DFT results

At the r²SCAN level, a (100) slab of NiIrCaP2 in I-4m2 (3.9 Å thick) shows a vacuum work function of 3.85 eV.
At the GGA-PBEsol level, a (11-20) slab of La2Ca3 in R-3m (3.7 Å thick) shows a vacuum work function of 2.96 eV.
At the HSEsol level, a (10-10) slab of Cu3Co2Zr3 in P-62m (17.0 Å thick) shows a vacuum work function of 3.71 eV.
According to GGA-PBEsol, the (100) surface of TiNb2Ga2 in P4/mbm (13.6 Å film) has a vacuum work function of 3.99 eV.
At the GGA-PBEsol level, the (110) surface of Ta3W4Mo in P4/mmm (9.0 Å film) shows a vacuum work function of 4.79 eV.
According to r²SCAN, a (100) slab of AlBaSiF in P4/nmm (16.8 Å thick) has a vacuum work function of 3.20 eV.
At the GGA-PBEsol level, a (110) film of Li2CdSb (about 7 Å thick, with Tl for the outermost Cd) (remark: doubtful: the k-mesh, or the interpolation on it, may be too coarse) shows a vacuum work function of 3.77 eV.
At the GGA-PBEsol level, a (001) slab of NbBa2O4 in I4/mmm (13.2 Å thick) shows a vacuum work function of 1.93 eV.